| Formula | Symmetry | Theory | Computed excess of the least direct gap over the band gap, by the optimally tuned hybrid [eV] |
|---|---|---|---|
| zinc(II) oxide | No. 223 | an optimally tuned hybrid (PBE-based, with a spin-orbit correction) | 0.00 |
| rubidium cadmium arsenide (RbCdAs) | No. 129 | an optimally tuned hybrid (PBE-based, with a spin-orbit correction) | 0.06 |
| calcium mercury molybdenum oxide (CaHgMo₂O₈) | No. 82 | an optimally tuned hybrid (PBE-based, with a spin-orbit correction) | 0.05 |
| LiCu₃ZnSi₂S₇ | No. 9 | an optimally tuned hybrid (PBE-based, with a spin-orbit correction) | 0.00 |